Calculated properties

When an O vacancy near the interface of amorphous Al2O3 on amorphous InGaZn4O7 (0.2 Å into the amorphous InGaZn4O7 from interface 2, at a site bonded to 1 Al + 1 In + 1 Zn) is calculated with TASK (remark: one site in one model; a lower structure may be missing; the same calculation in HSE06 missed its lab check), the effective correlation energy U_eff at charge state +1 is -0.36 eV. When an O atom (bonded to 2 In, 1 Ga and 1 Zn; to 2 In and 1 Ga without the defect; 2.60 Å from the defect) at interstitial H (charge -1; as H on metal; nearest metals Ga at 1.7 Å, Zn at 1.8 Å, Ga at 2.9 Å, Zn at 2.9 Å and Ga at 3.2 Å) in amorphous form of InGaZnO<sub>4</sub> is calculated with HSE06 on r2SCAN geometries (remark: such values missed their lab check; a learned potential made the glass; usually not the lowest form at this charge), the oxygen-17 quadrupolar coupling C_Q is 3.47 MHz. When a C atom (in C8H11O2Si; bonded to 3 H and O; one of 2 alike) of the adsorbed product of the step N-H* + SiPh(OMe)3 → N-SiPh(OMe)2* + MeOH on NH<sub>2</sub>/NH-terminated β-Si<sub>3</sub>N<sub>4</sub>(0001) with 6.0 NH<sub>2</sub> nm⁻² and 6.0 NH nm⁻² (surface coverage 0.67 nm⁻²) is calculated with r2SCAN on r2SCAN+rVV10 geometries (remark: the product may have lower forms), the ground-state Bader charge of C is 0.54 e, the Bader charge of C with the core hole (hole charge included) is -0.58 e, the number of electrons gained by the adsorbate on core-hole formation from Bader analysis, which overestimates the charge transfer is 0.08 and the CLS_max − CLS_min for C 1s over like atoms (initial state) is 0.29 eV. When BF<sub>3</sub> on fluorinated r-TiO<sub>2</sub>(110) with terminal and bridging F densities of 5.2 and 5.2 nm⁻² (coverage 0.87 × 10¹⁴ cm⁻², molecular state) is calculated with ωB97M-V//r2SCAN+rVV10 (remark: not checked against measurements; depends on the slab's thickness; the surface is metastable, as it has a lower form), the E<sub>ads</sub> (negative for stable adsorption) is -0.31 eV. When HBr decomposition (HBr* → Br* + H*) over N-modified Mo(110) with 8.0 N adatoms per nm² (A = 1.12 nm²) is calculated with rev-vdW-DF2 (remark: not checked against measurements), the ΔE<sub>r</sub> (each adsorbed species calculated separately) is -1.29 eV. When the gas-phase dissociative electron attachment e⁻ + TiCpCl3 → TiCl3 + Cp⁻ is calculated with PBE0-D3(BJ)//ωB97X-D3(BJ) (remark: not checked against measurements), the 0 K thermochemical threshold energy is 1.36 eV. We ran HISS on H_i in a-In-Zn-O (In:Zn = 1:3) (mean over samples) (remark: a learned potential made the glass; not checked against measurements) and found that its E<sub>CBM</sub> − ε(+1/-1) for the lowest-energy site at each q (hydride only at q = -1) is -0.85 eV. When an O atom (bonded to 1 In, 1 Ga and 1 Zn; to 1 In, 1 Ga and 2 Zn without the defect; 3.90 Å from the defect) at interstitial H (charge +1; as a hydroxyl; nearest metals Ga at 2.5 Å, Zn at 2.5 Å, In at 3.0 Å, Ga at 3.4 Å and In at 3.4 Å) in amorphous multicomponent oxide with In, Ga and Zn cations in a mole ratio of 1:4:1 is calculated with LAK on r2SCAN geometries (remark: such values missed their lab check; a learned potential made the glass), the oxygen-17 quadrupolar coupling C_Q is 5.02 MHz. We ran r2SCAN+rVV10 on antipolar orthorhombic (Pbca) HfO<sub>2</sub> doped with 6.25 cat.% Si (-3% biaxial strain relative to the polar phase's (001) plane, lowest-energy orientation for this phase, one Hf<sub>30</sub>Si<sub>2</sub>O<sub>64</sub> SQS cell) (remark: not checked against measurements) and found that its short lattice constant of the pseudocubic cell is 4.838 Å, its pseudocubic lattice parameter b<sub>pc</sub>, with a<sub>pc</sub> ≤ b<sub>pc</sub> ≤ c<sub>pc</sub> is 5.112 Å and its long-axis lattice parameter of the pseudocubic cell is 5.213 Å. We ran scalar-relativistic LDA on the isolated neutral Ne–Co diatomic system (lowest-lying state found, measured from the free-atom dissociation limit) (remark: not checked against measurements) and found that its interatomic potential energy U(r) at r = 1.6 Å is 1.778 eV, its interatomic potential energy U(r) at r = 1.8 Å is 0.676 eV, its interatomic potential energy U(r) at r = 2 Å is 0.220 eV, its interatomic potential energy U(r) at r = 2.2 Å is 0.051 eV, its interatomic potential energy U(r) at r = 2.4 Å is -0.013 eV and its interatomic potential energy U(r) at r = 2.6 Å is -0.037 eV. When the etch step (*Si)(*SiH)2SiH + H2O(g) + H2O(g) → (*Si)(*SiH)SiH(OH) + *SiH2 + H2O(g) (H2O breaking the Si-Si chain bond, with a second H2O as the proton's relay) on Si(110) surface with each topmost Si atom bonded to one H atom (in-plane cell area of 1.25 nm²) is calculated with transition-state theory on rev-vdW-DF2//r2SCAN+rVV10 (remark: r2SCAN+rVV10 missed its lab check on barriers; a lower path may exist), the log10 of the elementary-step rate constant in s⁻¹ from the adsorbed state at T = 25 °C is -20.6, the log10 of the elementary-step rate constant in s⁻¹ from the adsorbed state at T = 250 °C is -8.0 and the log10 of the elementary-step rate constant in s⁻¹ from the adsorbed state at T = 600 °C is -1.5. When a Ga atom (bonded to 5 O; 3.74 Å from the defect) at an O vacancy (charge +2; the missing O was bonded to 3 Ga; nearest metals Ga at 1.9 Å, Ga at 1.9 Å, Ga at 2.4 Å, Zn at 2.7 Å and Zn at 3.1 Å) in amorphous multicomponent oxide with In, Ga and Zn cations in a mole ratio of 1:3:2 is calculated with r2SCAN (remark: such values missed their lab check; a learned potential made the glass), the C_Q(⁷¹Ga) is 12.8 MHz and the η<sub>Q</sub> is 0.27. We ran r2SCAN (VASP) on H_i at the (0001) double Shockley stacking fault (2SSF) of type (6,2) in SiC (silicon carbide) [P6<sub>3</sub>mc, No. 186] (4H stacking, Zhdanov indices ordered towards the Si face, total charge +1 e) (remark: a relaxation didn't converge) and found that its QTAIM charge q(H) on the minimum-energy site in or adjoining the fault is 0.0 e, its minimum H–C separation for the most stable site at or adjacent to the fault is 1.114 Å, its Bader charge of H far from the fault is 0.0 e and its distance from H to its nearest C neighbor in the bulk-like region far from the fault is 1.114 Å. We ran PBE0-D3(BJ) on the gas-phase reaction Te(NEtMe)2 + H2O → Te(NEtMe)(OH) + HNEtMe and found that its transition-state imaginary wavenumber (magnitude) is 540 cm⁻¹, its O-H distance of the breaking bond at the TS is 1.362 Å, its Te-N distance of the breaking bond at the TS is 2.184 Å, its d<sub>TS</sub>(N-H), forming bond is 1.154 Å and its d<sub>TS</sub>(Te-O), forming bond is 2.408 Å. When a shorted capacitor of polar (Pca21) Hf0.5Zr0.5O2 (001) between Cu(111) electrodes (8 cation planes thick, ordered alloy, fcc Cu strained to fit the film, abrupt single-domain model, polarization counted from cubic fluorite) is calculated with r2SCAN+rVV10 (remark: not checked against measurements), the zero-field surface-normal polarization of the local structure at mid-thickness (cubic fluorite taken as P = 0) is 62.1 μC cm⁻², the electric displacement at the centre of the film is 63.3 μC cm⁻², the out-of-plane strain ε<sub>zz</sub> in the middle of the film (vs. bulk at the same in-plane lattice constants) is -0.4 % and the avg. out-of-plane polar cation–anion offset (bulk) is 0.29 Å. When the gas-phase reaction ZrCl3(OCH2CF3) → ZrCl3 + OCH2CF3 is calculated with PBE0-D3(BJ), the d(Zr-O) to the leaving ligand in the reactant is 1.883 Å, the total Wiberg-Mayer bond order to the leaving ligand is 1.08, the inverse compliance constant of the breaking bond is 425 N/m, the q<sub>Bader</sub>(leaving ligand) in the reactant is -0.60 e and the ΔE<sub>elec</sub> for dissociation into unrelaxed fragments is 504 kJ mol⁻¹. When the reaction [C4H9S]* + MoO2Cl2 → Cl* + [C4H9S]MoO2Cl at a full inhibitor layer of butanethiol (bound by BuSH → C4H9S* + H*; 0.8 per nm²) on bare amorphous HfO2 (1.19 nm² cell) is calculated with r2SCAN+rVV10 (remark: an unconfirmed saddle; one patch of a glass that a learned potential made), the Bader charge of the reacting Hf atom at the transition state is 2.67 e, the Bader charge of the reacting S atom at the transition state is -0.23 e, the Bader charge of the reacting Mo atom at the transition state is 2.38 e and the Bader charge of the reacting Cl atom at the transition state is -0.68 e. We ran RPBE//rev-vdW-DF2 on H loss from adsorbed C<sub>2</sub>H<sub>4</sub> to give CH<sub>2</sub>CH* and H* on the Al/Ni termination of NiAl(110) after preadsorption of 6.4 Al(CH<sub>3</sub>)/nm² (A = 0.94 nm²) (remark: the layer rearranges into a higher form than its reference, and a lower one may exist; only an estimate, as no saddle converged; it binds differently on the clean surface) and found that its ΔE<sub>TS</sub> relative to the clean surface (gas-phase reference for both) is 1.21 eV. We ran ωB97M-V with measured sublimation enthalpies on the reaction Ru(CH2CHCH2)2(cod)(g) + 7 N2H4(g) → Ru(s) + 14 HCN(g) + 18 H2(g) (cod: 1,5-cyclooctadiene) (remark: this method missed its lab check) and found that its enthalpy of reaction at 298 K is 11.56 eV. We ran harmonic transition-state theory on rev-vdW-DF2 on N(CH<sub>3</sub>)<sub>2</sub>_ads → CH<sub>3</sub>NCH<sub>2</sub>_ads + H_ads on silicon-terminated NbSi<sub>2</sub>(10-12) (remark: this method missed its lab check on barriers) and found that its log10 of the forward rate constant in s⁻¹ at 200 °C is 0.0, its log10 of the forward rate constant in s⁻¹ at 300 °C is 2.3, its log10 of the forward rate constant in s⁻¹ at 400 °C is 3.9 and its common logarithm of the rate constant of the back reaction in s⁻¹ per site, at 300 °C and unit coverages is 3.8. We ran PBEsol + Landauer transport on Si at the coherent twin boundary of a Σ3 (111)[1-10] symmetric tilt bicrystal of fcc Rh (Rh-site substitution, solute areal density 5.33 nm⁻²) (remark: the same calculation in r2SCAN missed its lab check on pure metals' clean boundaries; may not be converged) and found that its solute-induced increase in specific grain boundary resistance is 0.294 fΩ m², its specific resistance (resistance × area) is 0.372 fΩ m², its mean reflection coefficient for electrons is 45.1 % and its Landauer–Büttiker conductance per unit area is 1.212 ×10¹⁵ S/m². We ran PBEsol ΔSCF on r2SCAN+rVV10 geometries on a C atom (in CF2; bonded to 2 F, and to O and Si of the surface) of reacted CF2 (turned into CHF2O (with OH from the slab, on Si)) on (101)-oriented α-cristobalite SiO<sub>2</sub> with a single-silanol surface concentration of 4.9 × 10¹⁴ cm⁻² (surface coverage 0.61 nm⁻²) (remark: not checked against measurements; other products may be lower) and found that its ΔE<sub>B</sub>(C 1s) relative to C bound to 2 F in CF<sub>2</sub>(g) is -2.21 eV. When a substrate-free layer, 0.5 nm thick, parallel to the (100) plane of TaP (tantalum phosphide) [I4<sub>1</sub>md, No. 109] (number of atomic layers: 3, T: 300 K, transport axis: [001]) is calculated with r2SCAN (remark: not checked against measurements; magnetic here, unlike the bulk, perhaps spuriously), the ballistic conductance per unit width at E − E<sub>F</sub> = -0.2 eV is 1.59 G₀/nm, the ballistic conductance per unit width at E − E<sub>F</sub> = -0.1 eV is 1.57 G₀/nm, the ballistic conductance per unit width at E − E<sub>F</sub> = +0.1 eV is 1.28 G₀/nm and the ballistic conductance per unit width at E − E<sub>F</sub> = +0.2 eV is 1.25 G₀/nm. When heavily Te-doped Si<sub>3</sub>Ge (P-4m2) with 2.08% substitution on the Si sublattice (7.5×10²⁰ cm⁻³) (ordered alloy, periodic array of neutral dopants, site beside 2 Si and 2 Ge, at the undoped r2SCAN lattice, site symmetry mm2, no spin-orbit coupling) is calculated with LAK on r2SCAN geometries (remark: not checked against measurements; another form is close in energy, and other methods may prefer it), the energy of the conduction valley at 0.33 of the way from Γ to Z relative to the band edge (undoped host) is 0.156 eV and the change on doping in the energy of the conduction valley at 0.33 of the way from Γ to Z relative to the band edge is -0.099 eV.